[transition-state theory on optB88-vdW//r2SCAN+rVV10 (no better than guessing on published processes)] bare TiN(100) against amorphous SiO₂ terminated by 4.1 OH per nm², initial uptake of bis(cyclopentadienyl)nickel with no inhibitor, precursor gas at 10 Pa (remark: r2SCAN+rVV10 missed its lab check on sticking probabilities; first steps on ideal surfaces, not a film's selectivity; one patch of a glass that a learned potential made; the slab has a lower form; this approach missed its lab check on selectivity; uptake on TiN(100) may be too high): log10 of the uptake rate on TiN(100) over that on SiO2 (150 °C) = 3.7, log10 of the uptake rate on TiN(100) over that on SiO2 (250 °C) = 3.7, log10 of the uptake rate on TiN(100) over that on SiO2 (350 °C) = 3.7